## InGaZnO$_{4}$ in the amorphous phase, O atom (bonded to 2 In and 1 Ga; 3.14 Å from the defect) at interstitial H (charge -1; as H on metal; nearest metals In at 1.9 Å, In at 2.2 Å, Ga at 2.6 Å, Ga at 2.6 Å and Zn at 2.8 Å)
r2SCAN results
remark: not checked against measurements; a learned potential made the glass; usually not the lowest form at this charge; without the cell's charged background, about 0.2 eV higher per unit of positive charge; with the core hole its sign may differ
O 1s XPS binding energy shift (initial-state approximation) referenced to the mean of all O sites in the defect-free film: 0.18 eV
initial-state O 1s core-level binding energy shift relative to the same atom in the defect-free structure: -0.07 eV

## a-In–Ga–Zn–O with cation ratio In:Ga:Zn = 1:3:6, O atom (bonded to 2 Ga and 2 Zn; 2.59 Å from the defect) at an O vacancy holding one H (charge -1; as H on metal; the missing O was bonded to 2 Ga and 2 Zn; nearest metals Ga at 1.3 Å, Zn at 1.8 Å, Zn at 2.0 Å, Zn at 3.1 Å and Ga at 3.6 Å)
r2SCAN results
remark: not checked against measurements; a learned potential made the glass; metals trap two of the electrons, and in HSE06 such forms are almost never as stable as charge +1; includes a lasting rearrangement of the glass; without the cell's charged background, about 0.2 eV higher per unit of positive charge; with the core hole its sign may differ
O 1s XPS binding energy shift (initial-state approximation) referenced to the mean of all O sites in the defect-free film: 0.66 eV
initial-state O 1s core-level binding energy shift relative to the same atom in the defect-free structure: 0.10 eV

## amorphous In-Zn-O with In:Zn = 1:2, O atom (bonded to 4 In; 3.19 Å from the defect) at interstitial H (charge +1; as a hydroxyl; nearest metals Zn at 2.4 Å, Zn at 2.6 Å, Zn at 2.6 Å, In at 2.7 Å and Zn at 2.8 Å)
r2SCAN results
remark: not checked against measurements; a learned potential made the glass; without the cell's charged background, about 0.2 eV higher per unit of positive charge; with the core hole its sign may differ
O 1s XPS binding energy shift (initial-state approximation) referenced to the mean of all O sites in the defect-free film: 0.42 eV
initial-state O 1s core-level binding energy shift relative to the same atom in the defect-free structure: -0.01 eV

## amorphous Ga-Zn-O with Ga:Zn = 1:1, O atom (bonded to 1 Ga and 3 Zn; 3.46 Å from the defect) at interstitial H (charge -1; as a hydroxyl; nearest metals Ga at 2.5 Å, Ga at 2.5 Å, Zn at 2.5 Å, Zn at 2.6 Å and Zn at 2.8 Å)
r2SCAN results
remark: not checked against measurements; a learned potential made the glass; metals trap two of the electrons, and in HSE06 such forms are almost never as stable as charge +1; without the cell's charged background, about 0.2 eV higher per unit of positive charge; with the core hole its sign may differ
O 1s XPS binding energy shift (initial-state approximation) referenced to the mean of all O sites in the defect-free film: 0.12 eV
initial-state O 1s core-level binding energy shift relative to the same atom in the defect-free structure: -0.19 eV

## a-In–Ga–Zn–O with cation ratio In:Ga:Zn = 2:1:1, O atom (bonded to 1 In, 1 Ga and 2 Zn; 3.53 Å from the defect) at interstitial H (charge -1; as a hydroxyl; nearest metals Zn at 2.5 Å, Zn at 2.6 Å, In at 2.6 Å, In at 2.8 Å and Ga at 2.8 Å)
r2SCAN results
remark: not checked against measurements; a learned potential made the glass; metals trap two of the electrons, and in HSE06 such forms are almost never as stable as charge +1; includes a lasting rearrangement of the glass; without the cell's charged background, about 0.2 eV higher per unit of positive charge; with the core hole its sign may differ
O 1s XPS binding energy shift (initial-state approximation) referenced to the mean of all O sites in the defect-free film: 0.14 eV
initial-state O 1s core-level binding energy shift relative to the same atom in the defect-free structure: -0.08 eV

## a-In–Ga–Zn–O with cation ratio In:Ga:Zn = 3:2:1, O atom (bonded to 2 In and 1 Ga; 3.89 Å from the defect) at an O vacancy holding one H (charge -1; as H on metal; the missing O was bonded to 3 In and 1 Ga; nearest metals Ga at 2.0 Å, In at 2.3 Å, In at 2.3 Å, In at 2.8 Å and Zn at 3.5 Å)
r2SCAN results
remark: not checked against measurements; a learned potential made the glass; it may ionize in a larger cell; metals trap two of the electrons, and in HSE06 such forms are almost never as stable as charge +1; includes a lasting rearrangement of the glass; without the cell's charged background, about 0.2 eV higher per unit of positive charge; with the core hole its sign may differ
O 1s XPS binding energy shift (initial-state approximation) referenced to the mean of all O sites in the defect-free film: -0.01 eV
initial-state O 1s core-level binding energy shift relative to the same atom in the defect-free structure: -0.20 eV

## amorphous In-Ga-Zn oxide (In:Ga:Zn = 10:1:1), O atom (bonded to 3 In; 3.31 Å from the defect) at an O vacancy holding two H (charge +2; as one H on metal and a hydroxyl; the missing O was bonded to 3 In; nearest metals In at 1.8 Å, In at 2.3 Å, In at 2.3 Å, In at 3.2 Å and In at 3.6 Å)
r2SCAN results
remark: not checked against measurements; a learned potential made the glass; without the cell's charged background, about 0.2 eV higher per unit of positive charge; with the core hole its sign may differ
O 1s XPS binding energy shift (initial-state approximation) referenced to the mean of all O sites in the defect-free film: 0.13 eV
initial-state O 1s core-level binding energy shift relative to the same atom in the defect-free structure: 0.13 eV

## amorphous In-Zn oxide (In:Zn = 1:5), O atom (bonded to 1 In and 3 Zn; 2.82 Å from the defect) at interstitial H (charge -1; as H on metal; nearest metals Zn at 1.7 Å, Zn at 1.7 Å, In at 2.7 Å, In at 3.0 Å and Zn at 3.0 Å)
r2SCAN results
remark: not checked against measurements; a learned potential made the glass; usually not the lowest form at this charge; without the cell's charged background, about 0.2 eV higher per unit of positive charge; with the core hole its sign may differ
O 1s XPS binding energy shift (initial-state approximation) referenced to the mean of all O sites in the defect-free film: 0.17 eV
initial-state O 1s core-level binding energy shift relative to the same atom in the defect-free structure: -0.10 eV

## amorphous In-Ga-O with In:Ga = 1:1, O atom (bonded to 1 In and 2 Ga; 1.85 Å from the defect) at interstitial H (charge +1; as a hydroxyl; nearest metals In at 2.6 Å, Ga at 2.8 Å, In at 2.8 Å, Ga at 3.0 Å and Ga at 3.0 Å)
r2SCAN results
remark: not checked against measurements; a learned potential made the glass; without the cell's charged background, about 0.2 eV higher per unit of positive charge; with the core hole its sign may differ
O 1s XPS binding energy shift (initial-state approximation) referenced to the mean of all O sites in the defect-free film: 0.44 eV
initial-state O 1s core-level binding energy shift relative to the same atom in the defect-free structure: 0.38 eV

## amorphous In-Zn-O with In:Zn = 2:1, O atom (bonded to 2 In and 2 Zn; 2.83 Å from the defect) at an O vacancy holding one H (charge -1; as H on metal; the missing O was bonded to 3 In and 1 Zn; nearest metals Zn at 1.8 Å, In at 1.8 Å, In at 2.2 Å, Zn at 2.9 Å and In at 3.2 Å)
r2SCAN results
remark: not checked against measurements; a learned potential made the glass; it may ionize in a larger cell; metals trap two of the electrons, and in HSE06 such forms are almost never as stable as charge +1; without the cell's charged background, about 0.2 eV higher per unit of positive charge; with the core hole its sign may differ
O 1s XPS binding energy shift (initial-state approximation) referenced to the mean of all O sites in the defect-free film: 0.51 eV
initial-state O 1s core-level binding energy shift relative to the same atom in the defect-free structure: 0.18 eV

## Ga$_{2}$O$_{3}$ in the amorphous phase, O atom (neighbours Ga at 1.85 Å (which has 4 O), Ga at 1.89 Å (4 O), Ga at 2.05 Å (5 O); 3.57 Å from the defect) at an O vacancy (charge 0; the missing O was bonded to 2 Ga; nearest metals Ga at 1.3 Å, Ga at 1.6 Å, Ga at 3.0 Å, Ga at 3.5 Å and Ga at 3.7 Å)
r2SCAN results
remark: not checked against measurements; a learned potential made the glass; includes a lasting rearrangement of the glass; with the core hole its sign may differ
O 1s XPS binding energy shift (initial-state approximation) referenced to the mean of all O sites in the defect-free film: -0.15 eV
initial-state O 1s core-level binding energy shift relative to the same atom in the defect-free structure: -0.84 eV

## amorphous In-Ga-Zn oxide (In:Ga:Zn = 3:1:2), O atom (bonded to 1 In, 1 Ga and 2 Zn; 3.65 Å from the defect) at an O vacancy (charge +2; the missing O was bonded to 1 In, 2 Ga and 1 Zn; nearest metals Zn at 2.0 Å, In at 2.1 Å, Ga at 2.2 Å, Ga at 2.3 Å and In at 3.7 Å)
r2SCAN results
remark: not checked against measurements; a learned potential made the glass; includes a lasting rearrangement of the glass; without the cell's charged background, about 0.2 eV higher per unit of positive charge; with the core hole its sign may differ
O 1s XPS binding energy shift (initial-state approximation) referenced to the mean of all O sites in the defect-free film: -0.17 eV
initial-state O 1s core-level binding energy shift relative to the same atom in the defect-free structure: -0.05 eV